DFT results

formula  symmetry  case  experiment  method  remark  result
Sr2YRuO6 (strontium yttrium ruthenate)  P21/c  -  -  DFT (r2SCAN)  -  bulk modulus K 150 GPa
Hf5 N4  P-3m1  -  -  DFT (r2SCAN)  -  enthalpy of formation -1.73 eV atom⁻¹
Y6Bi17CoO36  P1  -  -  DFT (r2SCAN)  -  bulk modulus K 54 GPa
chalcopyrite cadmium tin diphosphide  -  -  band gap 1.17 eV (chalcopyrite, 298 K, direct)  DD-RSH-CAM with spin-orbit coupling  -  calculated band gap 1.16 eV
Hf3GeN  Cmcm  interstitial Ni  -  DFT (PBEsol)  -  binding energy for single-Ni insertion -2.99 eV; volume change on inserting one Ni atom 15.9 Å³; net spin moment change of the simulation cell after inserting one nickel atom 0.00 μB
Ti2Nb3B6  Amm2  -  -  DFT (r2SCAN)  -  bulk modulus K 260 GPa
Y2(CN2)3 (yttrium cyanamide)  R-3c  (01-12)-oriented surface  -  band alignment in G0W0 (on r²SCAN's bands)  -  G0W0 ionization potential of the most stable surface 7.92 eV; one-shot GW electron affinity at the most stable facet 1.58 eV
Mg15 Pd1 S16  Im-3m  (110)-oriented surface  -  DFT (r2SCAN)  -  γ_surf 0.78 J m⁻²
S1 Sc3 Te1  P21/m  (101)-oriented surface  -  DFT (r2SCAN)  -  γ_surf 0.87 J m⁻²
B24 Ca12 O72 Sn1 Ti11  P-1  -  -  DFT (r2SCAN)  -  enthalpy of formation -3.01 eV atom⁻¹
Cl1 Nd1 Rh1  P-3m1  NM calculation  -  rev-vdW-DF2  -  mass per unit volume 6.10 g/cm3; DOS at E_F 0.146 per eV per atom
Bi1 Te1 Ti3  P21/m  -  -  DFT (r2SCAN)  -  elongation of the equilibrium morphology 1.15; flatness of the equilibrium crystal habit 1.719; percentage area of the main crystallographic form in the equilibrium habit 45 %; average surface energy γ_avg of the Wulff particle 0.63 J m⁻²; formation energy ΔE_f for a 5 nm crystallite -0.333 eV atom⁻¹; sphericity of the Wulff shape 0.82
B2 Ta1 W1  Amm2  -  -  DFT (r2SCAN)  -  enthalpy of formation -0.64 eV atom⁻¹
double perovskite strontium aluminum niobate  -  -  -  G0W0 with spin-orbit coupling  -  calculated band gap 5.06 eV
Ca3Zr2O7  Cmcm  (001) surface  -  DFT (r2SCAN)  -  γ_surf 1.16 J m⁻²
HfMnGe2  Pbam  -  -  DFT (r2SCAN)  -  mass per unit volume 9.82 g/cm3; energy above the lowest-energy combination of other phases 11 meV/atom; cohesive energy (E_coh) 4.80 eV atom⁻¹; DOS at E_F 0.38 per eV per atom
Ga12 Ho4 Pd1  Im-3m  (100)-oriented surface  -  RPBE  on the Ga side of (100), next to Ga and Ho  RPBE activation energy for N2 dissociation from the gas phase 1.09 eV; ΔE‡(N2* dissociation, RPBE) 1.38 eV; RPBE transition-state energy for N2 dissociation 1.094 eV; dissociative chemisorption energy of N2 with fragments on neighbouring sites at the RPBE level 0.10 eV
post-spinel NaRu2O4  -  -  -  DFT (r2SCAN)  -  maximum magnetic moment on an individual atom 0.80 μB; saturation magnetisation μ_0M_s 0.00 T; magnitude of the spin polarization at the Fermi level 0.00 %; energy advantage of parallel spin alignment over the best alternative arrangement -10 meV per magnetic atom
Ge1 Rb2 Te4 Zn1  I-42m  -  -  hybrid DFT (HSE06)  -  magnetic moment 0.00 μ_B/atom
Bi11 In20 Mo1 Se48  P1  -  -  r²SCAN+rVV10  -  volume per atom 28.3 Å^3/atom
C2 Ga1 V5  Immm  (001)-oriented surface  -  DFT (r2SCAN)  -  E_vac − E_F 4.50 eV
Lu (lutecium)  P63/mmc  NM calculation  Lu (hcp, P63/mmc): density 9.84 g/cm³, cohesive energy 102.2 kcal/mol (heat of sublimation)  DFT (r2SCAN)  -  mass per unit volume 10.02 g/cm3; cohesive energy (E_coh) 4.30 eV atom⁻¹; DOS at E_F 1.664 per eV per atom
NiAs-type NbS  P63/mmc  (20-21) surface  -  r²SCAN+rVV10  -  γ_surf 1.28 J m⁻²
C3 Hf2 Zr1  P-3m1  -  -  DFT (r2SCAN)  -  magnetic moment 0.00 μ_B/atom
wolframite-type InVO4  P2/c  -  -  hybrid DFT (HSE06)  -  calculated smallest valence-to-conduction band separation at the same k-point 3.05 eV
ordered chalcopyrite zinc tin diphosphide  -  -  -  G0W0@r²SCAN (with r²SCAN's spin-orbit coupling added)  -  calculated direct bandgap E_g,dir (G0W0 with SOC) 1.69 eV; calculated E_g,dir − E_g (G0W0+SOC) 0.00 eV
O1 Zr3  P6322  NM calculation  -  DFT (r2SCAN)  -  enthalpy of formation -1.51 eV atom⁻¹
Ba7 In3 O2  Cmmm  -  -  DFT (r2SCAN)  -  G-modulus 18 GPa; Young's modulus of elasticity 45 GPa
Be1 Cd1 S2  Pna21  -  -  DFT (r2SCAN)  -  mass per unit volume 4.03 g/cm3; energy above the lowest-energy combination of other phases 31 meV/atom; cohesive energy (E_coh) 3.68 eV atom⁻¹
Hf7WO16  P1  -  -  DFT (r2SCAN)  -  volume per atom 11.0 Å^3/atom
Ba1 Cr1 F4  I4/mcm  -  -  DFT (PBEsol)  -  mass per unit volume 4.43 g/cm3
N6 Nb5  P63/mcm  -  -  DFT (PBEsol)  -  G-modulus 173 GPa; Young's modulus of elasticity 434 GPa